Simulation summary

At the MACE-MPA-0 (machine-learned potential) level, MnPbSTe (space group R3m, #160) (remark: not the ground state; doubtful: it relaxed to a cell whose proportions differ from the given one's by over 8%) shows a volume per atom of 25.4 Å³ per atom.
According to r2SCAN+rVV10, CaGeLi$_2$O$_4$ (space group I-42m, #121) (-1% biaxial strain in the (001) plane) has a CBM effective mass of 0.48 m_0.
At the PET-MAD-S 1.6 (machine-learned potential) level, AsGaIn$_2$Sb$_2$ (space group Pm, #6) (remark: without LO-TO splitting) shows a highest optical phonon frequency at Γ of 219 cm-1.
According to r2SCAN+rVV10, CPbSiSn (space group P3m1, #156) (remark: doubtful: it includes the strain energy of another functional's geometry) has a formation enthalpy of 0.33 eV per atom.
According to BLYP, LiNaSe$_6$Ta$_2$ (space group R32, #155) has a calculated band-gap energy of 0.00 eV.
According to vdW-DF, ReZrS<sub>4</sub> (space group P-6m2) has a volume per atom of 21.8 Å³ per atom.
According to DFT (r2SCAN), Br$_6$Cs$_3$Y (space group Fm-3m, #225) has a calculated band-gap energy of 4.77 eV.
According to r2SCAN+rVV10, Be$_2$CoNi (space group Fm-3m, #225) has a DOS near E$_F$ (about ±0.2 eV) of 0.332 states/eV per atom and a mean Fermi velocity ⟨v$_F$⟩ of 5.580 10⁵ m/s.
At the DFT-PBE level, Pb$_3$Se$_3$SnTe (space group Cm, #8) shows a mean Sn-site bond distance (CN = 3) of 2.941 Å.
At the PET-MAD-S 1.6 (machine-learned potential) level, BeMgSe$_2$ (space group P6$_3$mc, #186) shows a formation enthalpy of -1.11 eV per atom.
According to PET-MAD-S 1.6 (machine-learned potential), PbSi3C4 (space group Cm) (remark: without LO-TO splitting) has a highest optical phonon frequency at Γ of 856 cm-1.
At the DFT-PBEsol level, PbSi (space group I-4m2) shows a DOS near E$_F$ (about ±0.2 eV) of 0.496 states/eV per atom and a mean Fermi velocity ⟨v$_F$⟩ of 11.50 10⁵ m/s.